We ran r2SCAN-D4//ωB97X-D3(BJ) on the gas-phase dissociative electron attachment e⁻ + Si(OMe)3(OCH2CF3) → Si(OMe)2(OCH2CF3) + OCH3⁻ (remark: not checked against measurements) and found that its thermochemical reaction threshold ΔE(0 K) is 3.60 eV.

When a Si atom (bonded to 4 O at 1.59 to 1.69 Å; 5.5 Å from the defect's centre; 1.2 Å into the amorphous SiO2 from the interface) at interstitial H (charge +1; 0.4 Å into the amorphous SiO2 from the interface) in a stack of monoclinic HfO2(001) on amorphous SiO2 is calculated with HSE06 ΔSCF (remark: atoms' shifts narrowly missed their lab check; one small model of the interface; the frozen core made Si's shifts 12% too large in test molecules), the Si 2p BE shift vs. the same atom without the defect is 0.24 eV.